[r2SCAN] In7Ga8Al16IrO48 in P1, triclinic: E_form = -2.5 eV atom⁻¹
[HSEsol] LiSr2SiH in P6_3/mmc, hexagonal: V/N = 23 Å3/atom
[r2SCAN] ZrNbO4 in C2/m, monoclinic: modulus of elasticity in shear = 50 GPa, modulus of elasticity in tension = 137 GPa
[r2SCAN+rVV10] trirutile Al2TeO6: net magnetization = 0.0 μ_B/atom
[r2SCAN] Mo2NiPt3 in Pmmm, orthorhombic: V/N = 14 Å3/atom
[r2SCAN] (0001)-oriented NiZr7Te14 surface in P3, trigonal: ΔE_F* (r2SCAN) = 0.13 eV
[HSE06] Sc7As3S6 in P-31m, trigonal: theoretical electronic band gap = 0.4 eV
[r2SCAN] wurtzite-derived Zn3MoN4: E_form = -0.4 eV atom⁻¹
[r2SCAN] GdSn22TaO48 in Cmm2, orthorhombic: modulus of elasticity in shear = 96 GPa, modulus of elasticity in tension = 248 GPa
[r2SCAN] BaCuScS3 in Cmcm, orthorhombic, neutral sulfur vacancy, S-rich regime: formation energy E_f = 3.7 eV
[r2SCAN+rVV10] (100)-oriented Li5SbTe surface in P4/mmm, tetragonal: specific surface energy = 0.6 J/m2
[r2SCAN] CsNb5O13 in P2_1/m, monoclinic: modulus of elasticity in shear = 27 GPa, modulus of elasticity in tension = 66 GPa
[r2SCAN+U] Ni2GeO4 (nickel orthogermanate) in Fd-3m, cubic: V/N = 10 Å3/atom
[r2SCAN] TmAl2Ge2 in P-3m1, trigonal: volumetric mass density = 6.07 g/cm3, formation energy with respect to competing phases = -6 meV atom⁻¹, total density of states (TDOS) at EF = 0.26 per eV per atom
[r2SCAN+rVV10] K7Ga9S16 in P1, triclinic: volumetric mass density = 3.02 g/cm3, formation energy with respect to competing phases = 29 meV atom⁻¹, cohesive energy = 3.76 eV atom⁻¹
[HSE06] KThMg2P2N in P4/nmm, tetragonal: theoretical minimum vertical gap between the valence and conduction bands = 2.10 eV
[r2SCAN+rVV10] VO2Cl (dioxovanadium(V) chloride) in P4/n, tetragonal: modulus of elasticity in shear = 17 GPa, modulus of elasticity in tension = 44 GPa
[r2SCAN] CoNi2B3 in Cmcm, orthorhombic: bulk modulus B0 = 285 GPa
[r2SCAN] Y2SiO4Te in Pbcm, orthorhombic: bulk modulus B0 = 120 GPa
[r2SCAN] CuCoVO6 in P2_1, monoclinic: net magnetization = 0.0 μ_B/atom
[r2SCAN+rVV10] RbZr4N5 in R-3m: bulk modulus B0 = 174 GPa
[r2SCAN+rVV10] 1T-vanadium(IV) selenide in P-3m1, trigonal: theoretical electronic band gap = 0.0 eV
[r2SCAN] CaPt4P6 in R-3, rhombohedral: net magnetization = 0.0 μ_B/atom
[r2SCAN] FeB2 in Pmmn, dilute Cu solute: solution energy of Cu relative to its pure element = 2.18 eV, heat of solution of copper at its solubility limit = 2.18 eV, ΔV per Cu atom = 2.9 Å³, change in heat of solution ΔH_sol on going from the elemental reference to saturation = 0.00 eV
[r2SCAN] V3O7 (trivanadium heptaoxide) in I4/mmm, tetragonal: modulus of elasticity in shear = 69 GPa, modulus of elasticity in tension = 182 GPa
[r2SCAN] Tl2WO6 in Aea2: E_form = -1.4 eV atom⁻¹
[r2SCAN+rVV10] Ge9Se6S2 in R-3m, rhombohedral, spin polarization neglected: E_form = -0.1 eV atom⁻¹
[r2SCAN] Ti3SiC in Cmcm, orthorhombic: net magnetization = 0.0 μ_B/atom
[r2SCAN+rVV10] LiTlMgZnS4 in I-4, tetragonal: V/N = 22 Å3/atom
[HSE06 with spin-orbit coupling] NiHf3S6 in R3, rhombohedral: HSE06 direct–fundamental gap difference including SOC = 0.32 eV, HSE06 band gap reduction due to spin-orbit coupling = 0.01 eV
[r2SCAN+rVV10] GaSn3 in I-42d: V/N = 25 Å3/atom
[the study of doping limits (r2SCAN+rVV10, against HSE06's band edges)] ordered In0.5Ga0.5As in P-42c, tetragonal: VBM-referenced Fermi energy at the hole-doping limit = -0.75 eV, n-type doping limit (E_CBM − EF) = -0.80 eV